Calculated properties

compound  symmetry  system  theory  result
CsAl(CN2)2  P4122, no. 91  temperature: 300  Boltzmann equation in r2SCAN  mean relative phonon linewidth at room temperature (r2SCAN) 42.7 %
LiVSe2  P63/mmc, no. 194  temperature: 300  Boltzmann equation in r2SCAN  mean relative phonon linewidth at room temperature (r2SCAN) 2.5 %; Wigner coherence term as a fraction of the total lattice thermal conductivity at room temperature (r2SCAN, Boltzmann transport) 1.65 %
SrLu3GaSiO9  P21/c, no. 14  temperature: 300  Boltzmann equation in r2SCAN  mean relative phonon linewidth at room temperature (r2SCAN) 3.3 %; Wigner coherence term as a fraction of the total lattice thermal conductivity at room temperature (r2SCAN, Boltzmann transport) 28.00 %
InAlSi2O6  I41/a, no. 88  temperature: 300  Boltzmann equation in r2SCAN  mean relative phonon linewidth at room temperature (r2SCAN) 12.4 %
strontium tellurite  C2/m, no. 12  temperature: 300  Boltzmann equation in r2SCAN  mean relative phonon linewidth at room temperature (r2SCAN) 4.1 %; relative coherence contribution to the lattice thermal conductivity at room temperature (r2SCAN) 38 %
La4Bi2Mn2O4Te  I4/mmm, no. 139  temperature: 300  Boltzmann equation in r2SCAN  mean relative phonon linewidth at room temperature (r2SCAN) 1.8 %; Wigner coherence term as a fraction of the total lattice thermal conductivity at room temperature (r2SCAN, Boltzmann transport) 4.00 %
TlAlSiO4  Pnma, no. 62  temperature: 300  Boltzmann equation in r2SCAN  mean relative phonon linewidth at room temperature (r2SCAN) 20.8 %
CdMn3SeS3  P3m1, no. 156  temperature: 300  Boltzmann equation in r2SCAN  mean relative phonon linewidth at room temperature (r2SCAN) 2.4 %; Wigner coherence term as a fraction of the total lattice thermal conductivity at room temperature (r2SCAN, Boltzmann transport) 2.82 %
CsCuGeTe3  P4cc, no. 103  temperature: 300  Boltzmann equation in r2SCAN  mean relative phonon linewidth at room temperature (r2SCAN) 9.8 %
Cs3AsTe3  P213, no. 198  temperature: 300  Boltzmann equation in r2SCAN  mean relative phonon linewidth at room temperature (r2SCAN) 13.4 %
Y4Si12O5  P-3m1, no. 164  temperature: 300  Boltzmann equation in r2SCAN  mean relative phonon linewidth at room temperature (r2SCAN) 2.6 %; Wigner coherence term as a fraction of the total lattice thermal conductivity at room temperature (r2SCAN, Boltzmann transport) 6.79 %
Ca5Pb3Zr8O24  Pmc21  temperature: 300  Boltzmann equation in r2SCAN  mean relative phonon linewidth at room temperature (r2SCAN) 5.6 %; relative coherence contribution to the lattice thermal conductivity at room temperature (r2SCAN) 68 %
KNaLaAg(BO3)2  P21/c, no. 14  temperature: 300  Boltzmann equation in r2SCAN  mean relative phonon linewidth at room temperature (r2SCAN) 9.8 %
La3SbO3  C2/c, no. 15  temperature: 300  Boltzmann equation in r2SCAN  mean relative phonon linewidth at room temperature (r2SCAN) 1.8 %; relative coherence contribution to the lattice thermal conductivity at room temperature (r2SCAN) 10 %
ZnWN2  P3m1  temperature: 300  Boltzmann equation in r2SCAN  mean relative phonon linewidth at room temperature (r2SCAN) 1.3 %; Wigner coherence term as a fraction of the total lattice thermal conductivity at room temperature (r2SCAN, Boltzmann transport) 0.94 %
CdMnS2  P3m1, no. 156  temperature: 300  Boltzmann equation in r2SCAN  mean relative phonon linewidth at room temperature (r2SCAN) 1.5 %; Wigner coherence term as a fraction of the total lattice thermal conductivity at room temperature (r2SCAN, Boltzmann transport) 0.98 %
Rb2MgGeO4  Pca21  temperature: 300  Boltzmann equation in r2SCAN  mean relative phonon linewidth at room temperature (r2SCAN) 9.2 %
Tl2AgAl3Si3O12  P3, no. 143  -  Boltzmann equation in r2SCAN  mean relative phonon linewidth at room temperature (r2SCAN) 8.0 %
Cs4Hg3ZnIn4Te12  C2/c, no. 15  temperature: 300  Boltzmann equation in r2SCAN  mean relative phonon linewidth at room temperature (r2SCAN) 9.1 %
Cs2Cd2InAlTe6  C2  -  Boltzmann equation in r2SCAN  mean relative phonon linewidth at room temperature (r2SCAN) 9.1 %
PbZnO2  Pnma, no. 62  -  Boltzmann equation in r2SCAN+rVV10  mean relative phonon linewidth at room temperature (r2SCAN) 3.5 %
cobalt(II) fluoride  Pa-3, no. 205  temperature: 300  Boltzmann equation in r2SCAN  mean relative phonon linewidth at room temperature (r2SCAN) 3.2 %; relative coherence contribution to the lattice thermal conductivity at room temperature (r2SCAN) 10 %